Simulation summary

MgSrS2 [P4/mmm] was studied in MACE-MPA-0 (machine-learned potential), where its E_form equals -1.60 eV atom⁻¹.

Within PBEsol, Nb2O5 [Pbam] is found to have an E_form of -2.68 eV atom⁻¹. Experimentally, Nb2O5 (phase not stated) has a formation enthalpy of -442 kcal/mol.

Within r2SCAN, AlGaInN3 [P3m1] (remark: doubtful: it includes the strain energy of another functional's geometry) is found to have an E_form of -0.69 eV atom⁻¹.

Within LDA, Co3W3Ge2Si [P-62m] (remark: doubtful: it includes the strain energy of another functional's geometry) is found to have an E_form of -0.14 eV atom⁻¹.

BaCaZr2O6 [P4/mmm] was studied in PBEsol (remark: doubtful: it includes the strain energy of another functional's geometry), where its E_form equals -3.43 eV atom⁻¹.

AlSc6LuN8 [Pmm2] was studied in PBE, where its E_form equals -1.76 eV atom⁻¹.

Ni4Pt2FeCo [Pmmm] was studied in SevenNet-l3i5 (machine-learned potential), where its E_form equals -0.08 eV atom⁻¹.

Within MACE-MPA-0 (machine-learned potential), ordered CdPbS1.5Se0.5 [P3m1] is found to have an E_form of -0.50 eV atom⁻¹.

W2Hf4BN [P-3m1] was studied in PBEsol (remark: doubtful: it includes the strain energy of another functional's geometry), where its E_form equals -0.38 eV atom⁻¹.

Within LAK, PbMgO2 [P4mm] (remark: doubtful: it includes the strain energy of another functional's geometry) is found to have an E_form of -1.95 eV atom⁻¹.

Pb5AgLa [P4/mmm] was studied in PET-OMAD-S (machine-learned potential), where its E_form equals -0.14 eV atom⁻¹.

Within optB88-vdW, ReWS2Se2 [P-6m2] is found to have an E_form of -0.54 eV atom⁻¹.

Within PBEsol, Ga4As3 [R-3m] is found to have an E_form of -0.06 eV atom⁻¹.

Al3AsSb2 [P3m1] was studied in r2SCAN+D3(BJ)-ATM, where its E_form equals -0.31 eV atom⁻¹.

Within PBEsol, GeBiSbSe4 [I-4m2] is found to have an E_form of -0.19 eV atom⁻¹.

AgNiAsCl [R3m] was studied in r2SCAN (remark: doubtful: it includes the strain energy of another functional's geometry), where its E_form equals -0.21 eV atom⁻¹.

ordered Sn1.5Ge1.5N4 [R3] was studied in vdW-DF-C09, where its E_form equals -0.01 eV atom⁻¹.

Al2NiRu [Pmn2_1] was studied in MACE-MPA-0 (machine-learned potential) (remark: doubtful: it relaxed to a cell whose proportions differ from the given one's by over 8%), where its E_form equals -0.35 eV atom⁻¹.

Within MACE-MPA-0 (machine-learned potential), Al2GaScO6 [Cm] is found to have an E_form of -2.98 eV atom⁻¹.

Within PBE, HfN [P6_3/mmc] (remark: doubtful: it includes the strain energy of another functional's geometry) is found to have an E_form of -1.64 eV atom⁻¹. Experimentally, HfN (Fm-3m) has a formation enthalpy of -1.94 eV/atom (298 K).

β-Mg3As2 [P-3m1] was studied in SevenNet-0 (machine-learned potential), where its E_form equals -0.58 eV atom⁻¹. Experiment gives Mg3As2 (phase not stated) a formation enthalpy of -440 kJ/mol, or -0.91 eV/atom (298 K, Knudsen effusion mass spectrometry).

Within LDA, TaBiPb2O6 [Amm2] (remark: doubtful: it includes the strain energy of another functional's geometry) is found to have an E_form of -1.97 eV atom⁻¹.

Within LDA, ThCr2Si2-type Co2BaAs2 (in the ferromagnetic phase) (remark: doubtful: it includes the strain energy of another functional's geometry) is found to have an E_form of -0.66 eV atom⁻¹.

SnC [Fm-3m] was studied in PBEsol, where its E_form equals 1.20 eV atom⁻¹.